Calculated properties

| crystal | system | functional | remark | smallest bond length d(Co–Si) [Å] | maximum bond distance r_max(Co–Si) [Å] | surface–adsorbate Co–W bond length [Å] |
|---|---|---|---|---|---|---|
| bare CoSi2(111), ending in a Si-Co-Si trilayer | surface Co atom (bonded to 7 Si, and to W of the adsorbate; 0.2 Å below the adsorbate-free surface's top heavy atom) beside reacted WF6 (split into F5W (on Co and Si) and F (on Si)), coverage 0.91 per nm² | r²SCAN+rVV10 | other products may be lower | 2.29 | 2.59 | 2.27 |